[PET-OMat-S (machine-learned potential)] Zr2As (I4/mmm): elastic constant C44 = 59.04 GPa, Poisson's ratio (Hill average) = 0.289, longitudinal speed of sound in a polycrystal = 5.269 km/s, transverse speed of sound in a polycrystal = 2.870 km/s, elastic Debye temperature = 351.7 K
[SevenNet-0 (machine-learned potential)] IrPd5As (P4/mmm): elastic constant C44 = 61.73 GPa, Poisson's ratio (Hill average) = 0.384, longitudinal speed of sound in a polycrystal = 4.621 km/s, transverse speed of sound in a polycrystal = 2.005 km/s, elastic Debye temperature = 267.8 K
[PET-MAD-S 1.6 (machine-learned potential)] HfAsP (P4/nmm): elastic constant C44 = 59.30 GPa, Poisson's ratio (Hill average) = 0.235, longitudinal speed of sound in a polycrystal = 4.708 km/s, transverse speed of sound in a polycrystal = 2.772 km/s, elastic Debye temperature = 352.9 K
[PET-OMat-S (machine-learned potential)] CsLiZnTe2 (I-4m2): elastic constant C44 = 10.00 GPa, Poisson's ratio (Hill average) = 0.239, longitudinal speed of sound in a polycrystal = 2.635 km/s, transverse speed of sound in a polycrystal = 1.544 km/s, elastic Debye temperature = 159.6 K
[PET-OMat-S (machine-learned potential)] ReFe4 (I4/mmm): elastic constant C44 = 135.7 GPa, Poisson's ratio (Hill average) = 0.294, longitudinal speed of sound in a polycrystal = 5.378 km/s, transverse speed of sound in a polycrystal = 2.904 km/s, elastic Debye temperature = 419.7 K
[PET-OMAD-S (machine-learned potential)] Al4BSb5 (R3m): elastic constant C44 = 26.30 GPa, Poisson's ratio (Hill average) = 0.276, Vickers hardness (empirical estimate) = 4.377 GPa, longitudinal speed of sound in a polycrystal = 4.562 km/s, transverse speed of sound in a polycrystal = 2.537 km/s, elastic Debye temperature = 281.0 K
[PET-MAD-S 1.6 (machine-learned potential)] Mo3PtGeSi3 (P4mm): elastic constant C44 = 65.68 GPa, Poisson's ratio (Hill average) = 0.359, longitudinal speed of sound in a polycrystal = 5.514 km/s, transverse speed of sound in a polycrystal = 2.588 km/s, elastic Debye temperature = 359.1 K
[PBEsol] ordered InP0.25As0.25Sb0.5 (R3m): elastic constant C44 = 20.57 GPa, Poisson's ratio (Hill average) = 0.304, Vickers hardness (empirical estimate) = 3.375 GPa, longitudinal speed of sound in a polycrystal = 3.805 km/s, transverse speed of sound in a polycrystal = 2.018 km/s, elastic Debye temperature = 214.7 K
[PBEsol] HfNiC (P-62m): elastic constant C44 = 143.0 GPa, Poisson's ratio (Hill average) = 0.311, longitudinal speed of sound in a polycrystal = 5.669 km/s, transverse speed of sound in a polycrystal = 2.970 km/s, elastic Debye temperature = 445.7 K
[AM05] Ag2TiF6 (P-31m) (remark: doubtful: the cell is unstable against strain in DFT): elastic constant C44 = 8.19 GPa, Poisson's ratio (Hill average) = 0.459, longitudinal speed of sound in a polycrystal = 3.808 km/s, transverse speed of sound in a polycrystal = 1.047 km/s, elastic Debye temperature = 145.2 K
[PET-OMat-S (machine-learned potential)] In5P3As2 (I-4m2): elastic constant C44 = 38.20 GPa, Poisson's ratio (Hill average) = 0.271, Vickers hardness (empirical estimate) = 4.350 GPa, longitudinal speed of sound in a polycrystal = 4.330 km/s, transverse speed of sound in a polycrystal = 2.425 km/s, elastic Debye temperature = 265.6 K
[PBEsol] GdTeCl (P4/nmm): elastic constant C44 = 31.92 GPa, largest spin moment on one atom = 6.899 μB, Poisson's ratio (Hill average) = 0.283, longitudinal speed of sound in a polycrystal = 3.949 km/s, transverse speed of sound in a polycrystal = 2.173 km/s, elastic Debye temperature = 246.9 K